First-principles data

Formula & Case & Method & Remark & Result \\
\hline
α-cristobalite SiO2(101) with 4.9 single silanols per nm² & reaction O-SnCl* + Sb(SiMe3)3 → O-Sn(Sb(SiMe3)2)* + SiMe3Cl (ligand swap with a co-reactant; following O-H* + SnCl2 → O-SnCl* + HCl; the grafted Sn is bonded to one O and one OH of the surface), 1.63 nm² cell & ωB97M-V//r2SCAN+rVV10 & not checked against measurements & activation energy from the adsorbed state 1.34 eV; saddle-point energy relative to the separated reactants 0.17 eV; activation energy of the reverse reaction starting from the adsorbed products 0.86 eV \\
α-AlF$_3$(01$\bar{1}$2), five-coordinated site & ligand transfer F* + SiCl(CH3)3 → Cl* + SiF(CH3)3, which hands Cl to a top Al atom (originally bonded to 5 F), 1.92 nm^2 surface supercell & ωB97M-V//r2SCAN+rVV10 & r2SCAN+rVV10 missed its lab check on barriers & activation energy from the adsorbed state 0.59 eV; transition-state energy vs. reactants at infinite separation -0.55 eV; E$_a$,rev (from the adsorbed products) 0.67 eV \\
Mo(110) with 5.4 Cl per nm² on its terrace & etch step *MoCl3 + *Cl → MoCl4(g) (the Mo is an adatom, and takes Cl from the terrace), 1.12 nm² cell & RPBE//r2SCAN+rVV10 & not checked against measurements; a structure isn't fully relaxed; its electronic state is in doubt & activation barrier 0.26 eV \\
(100) surface of Si$_{0.5}$Ge$_{0.5}$ in the 2×1 reconstruction with one H at each end of every dimer & etch step H2O2(g) → H2O (near the surface, with no covalent bond to it) + O (on a further Si and a further Si), with the surface's Si-Si parted (the first reaction of H2O2 near the Si-Ge back bond of (*Ge)2(*GeH)SiH), near the site: one Ge that starts bonded to Si at 2.39, Si at 2.40, Si at 2.44 and Ge at 2.45 Å, 1.22 nm² cell & rev-vdW-DF2//r2SCAN+rVV10 & r2SCAN+rVV10 missed its lab check on barriers; another bond may react more easily; one random arrangement of the alloy & activation energy from the adsorbed state 0.55 eV; relative TS energy (separated reactants = 0) 0.27 eV; energy barrier for the reverse reaction 4.93 eV; effective activation energy E$_a$,eff (greatest rise from any state to any later state) 0.55 eV \\
Ge(111), with one H on each top Ge atom & etch step (*Ge)3GeH + MeOH(g) → (*Ge)3Ge(OCH3) + H2(g) (MeOH replacing H), 1.25 nm² cell & HSE06-D3(BJ)//r2SCAN+rVV10 & r2SCAN+rVV10 missed its lab check on barriers & activation energy from the adsorbed state 1.76 eV; relative TS energy (separated reactants = 0) 1.55 eV; reverse barrier height measured from the adsorbed product state 1.65 eV; maximum energy increase from any state to any later state along the reaction path, counting desorption 1.76 eV \\
otherwise clean GaN(10-10), strained by −1.5% in its plane & reaction H* + H* → H2(g) (recombinative desorption) at two bonded surface atoms (Ga-H and N-H), 1.28 nm² cell & RPBE//r2SCAN+rVV10 & r2SCAN+rVV10 missed its lab check on barriers & activation barrier 2.45 eV; activation energy of the reverse reaction starting from the adsorbed products 0.80 eV \\
noncrystalline Ta$_2$O$_5$ surface with 4.7 OH per 100 Å² & etch step *Ta + *OH + HCl(g) + H2O(g) → *Ta-Cl + H2O(g) + H2O(g) (HCl turning OH into H2O, with H2O as the proton's relay), site Ta initially bonded to O at 1.90, 1.90, 1.90, 2.04, 2.09 and 2.10 Å, 1.27 nm² cell & HSE06-D3(BJ)//r2SCAN+rVV10 & not checked against measurements; a higher saddle may lie on the way; one patch of a glass that a learned potential made; the saddle covers only a later part of the step; the surface is metastable, as it has a lower form & activation energy from the adsorbed state 0.14 eV; relative TS energy (separated reactants = 0) -1.03 eV \\
hydroxylated m-ZrO$_2$($\bar{1}$11) slab carrying 4.5 bridging OH groups per square nanometre & reaction O-Ti(NMe2)3* + H2O → O-Ti(NMe2)2(OH)* + HNMe2 (co-reactant's ligand exchange; following O-H* + Ti(NMe2)4 → O-Ti(NMe2)3* + HNMe2; the grafted Ti is bonded to two O of the surface), slab area 1.33 nm² per cell & rev-vdW-DF2//r2SCAN+rVV10 & r2SCAN+rVV10 missed its lab check on barriers; a higher saddle may lie on the way; a lower path may exist; the barrier may be largely the molecule's release from another site & activation energy from the adsorbed state 1.36 eV; relative energy of the TS (separated reactants = 0) 0.29 eV; E$_a$,rev (from adsorbed products) 0.64 eV \\